Computed values

Q: What does DFT-r2SCAN give for BaRhAl4 (Pmma)?
A: The colour CIELAB (L*) is 75, the colour CIELAB (a*) is -1, the colour CIELAB (b*) is -2 and the colour CIELAB (C*) is 2.